crystal	case	method	remark	result
germanium vacancy close to the interface between SiO₂ and Si₀.₅Ge₀.₅(001) strained to the Si lattice constant	d_int = 9.1 Å in Si₀.₅Ge₀.₅ (interface #2), 1NN shell: 2 Ge, 2 Si	HISS	one site in one model; not converged with the cell's size; the same calculation in HSE06 missed its lab check	E(0/-1) − E_V, with E_V of Si₀.₅Ge₀.₅ 0.34 eV
Si vacancy with added H near the interface of pseudomorphic Si0.5Ge0.5 on Si(001)	3.4 Å deep in Si, measured from interface 1	TASK	one site in one model; one charge is only metastable; the same calculation in HSE06 missed its lab check	E(+1/0) − E_V, with E_V of Si₀.₅Ge₀.₅ -0.37 eV; E(-1/-2) − E_V, with E_V of Si₀.₅Ge₀.₅ 0.70 eV